Simulation summary

HSE06 predicts that interstitial-type O defect near the boundary of non-crystalline HfO2 on non-crystalline InGaZnO4 (6.9 Å into the amorphous InGaZnO4 from interface 2, bonded to 1 In + 1 O + 1 Zn at charge 0, bonded to 1 Ga + 3 Zn at charge -2, Fermi level at the VBM of amorphous InGaZnO4, against O2 molecules) (remark: one site in one model; includes a wider rearrangement of the stack; the defect moves or rebonds away from this site; not converged with the cell's size; its depth differs with its charge; not checked against measurements) has a formation energy (q = -2) of 4.30 eV.
r2SCAN gives cleavage fracture on (0001) planes in MoSi2 [No. 180] (C40 structure, cleaved between layers 2.19 Å apart, both surfaces terminated by Mo and Si) (remark: not checked against measurements; treated as a metal, though r2SCAN gives it a small gap) a work of cleavage into two relaxed (1×1) surfaces of 4.24 J/m^2, an unrelaxed cleavage energy (total for both faces) of 4.62 J/m^2, a theoretical cohesive strength for rigid-block separation of 35.6 GPa, a crack opening at the maximum of the traction–separation curve of 0.5 Å and an unrelaxed work of separation per bond broken of 0.88 eV.
r2SCAN predicts that lanthanum replacing hafnium adjacent to magnesium replacing hafnium in HfO2 [No. 29] (ground-state configuration in each charge state) (remark: the supercell may bias an open shell's anisotropy; not checked against measurements) has a lowest eigenvalue of the elastic dipole tensor in charge state 0 (positive for lattice expansion) of 4.0 eV, a middle principal value of the elastic dipole tensor Pij at q = 0 (positive = expands the crystal) of 22.4 eV and a largest eigenvalue of the defect force-dipole tensor at charge 0 (positive when the defect expands the lattice) of 29.0 eV.
r2SCAN+rVV10 gives the etch step (*Ge)2GeH2 → the surface without it + GeH2(g) (GeH2 leaving; once the site has reacted with 1 H2) on Ge(100)-(2×1), with one H on each dimer atom (1.28 nm² cell) a ZPE correction to the reaction energy, separated products of -0.16 eV.
HSE06 predicts that aluminum replacing silicon adjacent to magnesium replacing silicon in 4H-SiC (4H polytype, charge 0, spin 3/2, on the hexagonal site of Si and the quasi-cubic site of Si, about Cs symmetry, nucleus: Al with 4 C at 1.96 to 1.99 Å, part of the defect, 1.96 Å from the atom with the most spin) has a ²⁷Al quadrupolar coupling constant of 4.51 MHz, an EFG asymmetry parameter η of 0.07, a ∫(ρ↑ − ρ↓) dV over the atom's Voronoi cell of 0.010 electrons, a local s-channel spin population (PAW-sphere projection) of -0.003 electrons, a spin-up minus spin-down p occupation in the atom's PAW sphere of 0.002 electrons and an integrated d spin density inside the atomic PAW sphere of 0.008 electrons.
HSE06 on r2SCAN geometries gives a Ga atom (bonded to 4 O; 3.96 Å from the defect) at interstitial H (charge -1; as a hydroxyl; nearest metals Ga at 2.3 Å, Ga at 2.5 Å, Ga at 2.5 Å, Ga at 2.9 Å and In at 3.3 Å) in In-Ga-Zn oxide (amorphous, 1:4:1 metal atomic ratio) (remark: such values missed their lab check; a learned potential made the glass; metals trap two of the electrons, and in HSE06 such forms are almost never as stable as charge +1; includes a lasting rearrangement of the glass) a ⁷¹Ga quadrupole coupling C_Q (eQV_zz/h) of -13.1 MHz.
r2SCAN ΔSCF predicts that calcium replacing zirconium adjacent to the oxygen vacancy in baddeleyite (ZrO2) (charge 0, on the O site with 3 Zr at 2.05 to 2.16 Å, atom: O with 2 Zr at 1.98 to 2.08 Å and 1 Ca at 2.20 Å, 2.2 Å from the defect) (remark: such values missed their lab check) has an O 1s binding energy shift with respect to the corresponding site in the pristine bulk of -0.55 eV, an O 1s XPS chemical shift vs. the mean of all oxygen sites in the defect-free crystal of -0.78 eV, an O 1s BE shift due to initial-state effects, relative to the same lattice site in the pristine bulk of -0.59 eV and a final-state term of the O 1s CLS (referenced to the equivalent site in the defect-free bulk) of 0.04 eV.
r2SCAN+rVV10//rev-vdW-DF2 predicts that dissociation of ZrCl* into Zr* and Cl* on the Al-terminated ZrAl3(110) surface of the D0₂₃ phase (remark: the same calculation in rev-vdW-DF2 missed its lab check) has a reaction barrier measured from the adsorbed reactant of 1.34 eV.
r2SCAN-D4//ωB97X-D3(BJ) gives gaseous MoCl5(py)⁻ (triplet, anion of: pentachloro(pyridine)molybdenum) (remark: the singlet is spin-contaminated, so the true gap is probably about twice this) a triplet-to-singlet electronic energy change of 0.38 eV.
HSE06-D3(BJ)//r2SCAN+rVV10 predicts that the etch step (*As)2(*AsBr)InBr → the surface without it + InBr(g) (InBr leaving; once the site has reacted with 1 Br2) on bare In0.5Ga0.5As(110) (1.46 nm² cell) (remark: not checked against measurements; the alloy is an ordered stand-in) has a ΔEr for forming the separated products of 3.01 eV and a desorption energy of the volatile product of 1.39 eV.
r2SCAN on r2SCAN+rVV10 geometries gives one H2 molecule in amorphous phase of MgAl2O4 (most stable location in one simulation box, center-to-nearest-atom distance in undisturbed glass: 2.34 Å, shortest contact: H···O 2.23 Å) (remark: not checked against measurements; a learned potential made the glass) an E_sol (vs. free gas, < 0 if bound) of 0.04 eV.
ωB97M-V/SMD//B3LYP-D4 gives the hydrolysis of the Si–Br bond in Si(SiH3)3–Br (a cluster model of halogen-etched silicon) in aqueous solution (associative mechanism, in pure water, 4 extra water molecules treated explicitly) (remark: this method missed its lab check) an electronic energy of the reactant complex relative to the isolated reactants of -32.1 kJ/mol, an electronic energy of the adduct intermediate relative to the separated reactants of -52.0 kJ/mol, a ΔE(TS2, Si–Br cleavage + H transfer) vs. separated reactants of -45.8 kJ/mol and an electronic energy of the product complex relative to the isolated reactants of -64.8 kJ/mol.